{"formula": "clean ruthenium (0001) surface", "case": "(1-ethyl-1,4-cyclohexadiene)(ethylbenzene)ruthenium adsorbed on a full inhibitor layer of pyridine (bound by pyridine → pyridine*; 2.5 per nm²), less one molecule per cell,, in-plane cell area 1.57 nm²", "xc": "transition-state theory on rev-vdW-DF2//r²SCAN+rVV10", "remark": "not checked against measurements; with estimated vibrations", "activation energy for molecular desorption from the Arrhenius equation at 250 °C [eV]": 1.33, "log10 k_des (k_des in s⁻¹) for desorption of the intact molecule at 150 °C": 2.8, "log10 k_des (k_des in s⁻¹) for desorption of the intact molecule at 250 °C": 5.8, "log10 k_des (k_des in s⁻¹) for desorption of the intact molecule at 350 °C": 7.8}
{"formula": "amorphous SiO2 with 4.1 OH/nm²", "case": "H2O adsorbed on a full inhibitor layer of 1,2,4-triazole (bound by triazole + OH* → C2H2N3* + H2O; 3.4 per nm²), in-plane cell area 1.45 nm²", "xc": "transition-state theory on r²SCAN+rVV10", "remark": "this method missed its lab check on layers' densities and losses; one patch of a glass that a learned potential made; the slab has a lower form", "activation energy for molecular desorption from the Arrhenius equation at 250 °C [eV]": 0.60, "log₁₀ of the Arrhenius prefactor for desorption of the intact molecule, in s⁻¹, at 250 °C": 17.1, "log10 k_des (k_des in s⁻¹) for desorption of the intact molecule at 150 °C": 10.0, "log10 k_des (k_des in s⁻¹) for desorption of the intact molecule at 250 °C": 11.4, "log10 k_des (k_des in s⁻¹) for desorption of the intact molecule at 350 °C": 12.3, "log10 k_des (k_des in s⁻¹) for desorption of the intact molecule at 450 °C": 12.9}
{"formula": "amorphous Si3N4 with 4.3 NH2 and 4.3 NH per nm²", "case": "(cyclopentadienyl)tris(dimethylamido)hafnium adsorbed on a full inhibitor layer of CF3COOH (bound by CF3COOH + NH2* → C2O2F3* + NH3; 3.4 per nm²), less one molecule per cell,, 1.16 nm² cell", "xc": "transition-state theory on ωB97M-V//r²SCAN+rVV10", "remark": "not checked against measurements; one patch of a glass that a learned potential made; the slab has a lower form; with estimated vibrations", "activation energy for molecular desorption from the Arrhenius equation at 250 °C [eV]": 1.00, "log10 k_des (k_des in s⁻¹) for desorption of the intact molecule at 150 °C": 7.2, "log10 k_des (k_des in s⁻¹) for desorption of the intact molecule at 250 °C": 9.5, "log10 k_des (k_des in s⁻¹) for desorption of the intact molecule at 350 °C": 11.0}
{"formula": "amorphous Al2O3 with 7.2 OH per nm²", "case": "MoCl5 adsorbed on a full inhibitor layer of dichlorodimethylsilane (bound by SiMe2Cl2 + H* → SiC2H6Cl* + HCl; 3.6 per nm²), less one molecule per cell,, 1.11 nm² cell", "xc": "transition-state theory on HSE06-D3(BJ)//r²SCAN+rVV10", "remark": "not checked against measurements; one patch of a glass that a learned potential made; the slab has a lower form; with estimated vibrations", "activation energy for molecular desorption from the Arrhenius equation at 400 °C [eV]": 0.72, "log10 k_des (k_des in s⁻¹) for desorption of the intact molecule at 250 °C": 9.6, "log10 k_des (k_des in s⁻¹) for desorption of the intact molecule at 400 °C": 11.2, "log10 k_des (k_des in s⁻¹) for desorption of the intact molecule at 550 °C": 12.1}
{"formula": "amorphous HfO2 with 6.7 OH/nm²", "case": "methoxo(methyl)bis(methylcyclopentadienyl)hafnium adsorbed on a full inhibitor layer of butanethiol (bound by BuSH + OH* → C4H9S* + H2O; 3.3 per nm²), less one molecule per cell,, in-plane cell area 1.19 nm²", "xc": "transition-state theory on rev-vdW-DF2//r²SCAN+rVV10", "remark": "not checked against measurements; one patch of a glass that a learned potential made; with estimated vibrations", "activation energy for molecular desorption from the Arrhenius equation at 250 °C [eV]": 0.72, "log10 k_des (k_des in s⁻¹) for desorption of the intact molecule at 150 °C": 10.2, "log10 k_des (k_des in s⁻¹) for desorption of the intact molecule at 250 °C": 11.8, "log10 k_des (k_des in s⁻¹) for desorption of the intact molecule at 350 °C": 12.9}